Task: estimate the transition-state theory on rev-vdW-DF2//r2SCAN+rVV10 result for MoCl5 adsorbed on a full inhibitor layer of acetylacetone (enol) (bound by Hacac → C5H7O2* + ½ H2; 3.3 per nm²) on bare Mo(110) (1.54 nm² cell) (remark: not checked against measurements; each molecule is taken to wait as the bound ion; the adsorbed precursor is ionized, so this holds only at about one per cell; with estimated vibrations).
Answer: Arrhenius activation energy of molecular desorption (400 °C) 1.33 eV, log10 of the rate constant of molecular desorption in s⁻¹ (250 °C) 4.0, log10 of the rate constant of molecular desorption in s⁻¹ (400 °C) 6.9 and log10 of the rate constant of molecular desorption in s⁻¹ (550 °C) 8.7

Task: estimate the ωB97M-V//ωB97X-D3(BJ) result for the gas-phase ion-pair formation e⁻ + toluene → Ph⁺ + CH3⁻ + e⁻ (remark: not checked against measurements).
Answer: thermochemical threshold energy at 0 K 12.45 eV

Task: estimate the r2SCAN ΔSCF result for an O atom (neighbours Zn at 1.92 Å (which has 3 O), Zn at 1.95 Å (4 O), Zn at 2.05 Å (5 O), In at 2.16 Å (6 O); 2.74 Å from the defect) at interstitial H (charge -1; as H on metal; nearest metals Zn at 1.7 Å, In at 1.8 Å, Ga at 2.5 Å, Zn at 3.3 Å and Zn at 3.3 Å) in a-InGaZnO4 (cooling rate 270 K/ps) (remark: not checked against measurements; a learned potential made the glass; usually not the lowest form at this charge; without the cell's charged background, about 0.2 eV higher per unit of positive charge).
Answer: core-level O 1s binding-energy shift (relative to its element's mean in the defect-free film) -0.22 eV

Q: What does transition-state theory on optB88-vdW//r2SCAN+rVV10 give for the reaction Hf(OtBu)4 → Hf(OtBu)3* + OtBu* (Hf(OtBu)4 = tetrakis(tert-butoxo)hafnium) on a-TiO2 slab with 4.1 surface OH per nm² (1.46 nm² slab cell, gas phase at 10 Pa) (remark: r2SCAN+rVV10 missed its lab check on sticking probabilities; crowded by its periodic images; one patch of a glass that a learned potential made)?
A: The log10 of the rate constant of the reaction from the adsorbed state in s⁻¹ (250 °C) is 10.1.

Q: What does CCSD(T)//ωB97X-D3(BJ) give for the oxidative addition reaction CuCl + SiH4 → CuH(SiH3)Cl in the gas phase (remark: the same calculation in ωB97M-V missed its lab check on transition metals' reaction enthalpies; a large T1 diagnostic; a species has a lower, rearranged form; a species is a high-lying triplet, not what would really form)?
A: The reaction enthalpy at 298 K is 209.7 kJ/mol.

Q: What does r2SCAN+rVV10 give for polar orthorhombic (Pca21) Hf0.5Zr0.5O2 with Ti on 6.25% of the cation sites ((111) film at +2% biaxial strain, one quasi-random Hf15Zr15Ti2O64 cell, uniform polarization reversal with the polar and spacer layers swapping roles) (remark: this method missed its lab check; another path to the same state is lower; real films switch at far lower fields)?
A: The intrinsic coercive field from the path's steepest slope (forward) is 10.5 MV/cm and the intrinsic coercive field from the path's steepest slope (backward) is 10.8 MV/cm.

Task: estimate the ωB97M-V//ωB97X-D3(BJ) result for the gas-phase dissociative electron attachment e⁻ + Re(O)H → ReH + O⁻ (remark: not checked against measurements; includes a large, rough spin-orbit shift; a ground state's spin is unsure).
Answer: thermochemical threshold energy at 0 K 4.73 eV

Task: estimate the HSE06 result for the complex formed by an interstitial H atom and a Hf-for-Si substitution in alpha-quartz SiO2 (charge 0, spin 1/2, about C1 symmetry, nucleus: Hf with 4 O at 1.91 to 1.93 Å and 1 H at 2.34 Å, part of the defect, 2.34 Å from the atom with the most spin) (remark: this charge is never the stable one; the isotropic part lacks core polarization).
Answer: isotropic ¹⁷⁷Hf hyperfine coupling a -0.90 MHz and axial ¹⁷⁷Hf hyperfine coupling b (A∥ = a + 2b) 4.21 MHz

Task: estimate the r2SCAN+rVV10 result for one H2 molecule in methylated silica glass (SiCOH) with three Si atoms for every two methyl groups (simulation cell Si27C18O45H54) (permeation bottleneck of one glass cell, within a ring comprising 13 silicon and 13 oxygen atoms, nearest atom of the undisturbed matrix 1.39 Å from the centre, shortest contact 2.20 Å, H to H) (remark: not checked against measurements; the glass is a bond-switching model).
Answer: barrier to permeation (highest point of the easiest path through the glass, relative to the free gas) 0.16 eV, barrier to diffusion (highest point of the easiest path through the glass, relative to the lowest site) 0.30 eV and zero-point correction to the barrier to permeation 0.06 eV

Q: What does HSE06 on r2SCAN geometries give for an O atom (bonded to 3 Ga; 3.08 Å from the defect) (the highest in coupling of 3 such) at an O vacancy (charge 0; the missing O was bonded to 3 Ga; nearest metals Ga at 1.3 Å, Ga at 1.8 Å, Ga at 1.9 Å, Ga at 3.2 Å and Ga at 3.4 Å) in amorphous Ga2O3 (a-Ga2O3) (remark: such values missed their lab check; a learned potential made the glass; includes a lasting rearrangement of the glass)?
A: The quadrupole coupling C_Q of ¹⁷O is 6.71 MHz.

Q: What does LAK give for cubic ScCu4In (F-43m, No. 216) (crystal structure from r2SCAN)?
A: The mean Fermi velocity is 4.52 ×10⁵ m/s.

Q: What does r2SCAN + Landauer transport give for the Σ57 (871)[-111] symmetric tilt grain boundary in fcc Rh (remark: this method missed its lab check; a lower structure may exist; may not be converged)?
A: The specific resistance is 0.245 fΩ m², the mean electron reflection probability is 36.2 % and the Landauer conductance per area is 1.480 ×10¹⁵ S/m².